DFT results

1. ZrNbHg$_{6}$ [#38]: hybrid DFT (HSE06) (remark: doubtful: it includes the strain energy of another functional's geometry) formation energy 0.03 eV per atom